Simulation summary

| crystal | space group | functional | minimum over directions of the r2SCAN phonon-limited resistivity ρ at room temperature [μΩ-cm] |
|---|---|---|---|
| CoPtO2 (platinum cobalt oxide) | R-3m | r²SCAN | 2.53 |